## O_3≡Si• defect near the SiO2/Si(001) interface (model 3), 3.6 Å into the amorphous SiO2 from interface 2
TASK results
remark: one site in one model; shallow levels aren't counted
stable defect charge state q from VBM to CBM of Si: 0.00 e